Within r²SCAN+rVV10, a full inhibitor layer of butylphosphonic acid (bound by BuPO3H2 → PC4H10O3* + H*) on model of the native oxide film on cobalt, wurtzite CoO(0001) with bridging OH at a surface density of 5.7 nm⁻² (lateral cell area 1.40 nm², 2.8 molecules per square nanometre) (remark: some protons have moved) is found to have a mean interatomic distance of the O-Co bonds to the surface of 2.04 Å, a mean fragment charge (Bader) for the largest adsorbed piece of a molecule of -1.29 e and a change in surface dipole moment per simulation cell from the uninhibited surface (positive when its positive end faces outward) of 0.32 e Å.